DFT results

MnPd2Cu5 (space group Pbam) by OFR2 -> E_f -0.1 eV atom⁻¹
Ca3ZnO4 (space group R-3c) by r²SCAN -> E_f -2.7 eV atom⁻¹
TbCdSn (space group P63/mmc) by r²SCAN -> E_f -0.6 eV atom⁻¹
BaCeN2 (space group P63/mmc) by r2SCAN+rVV10 -> E_f -1.3 eV atom⁻¹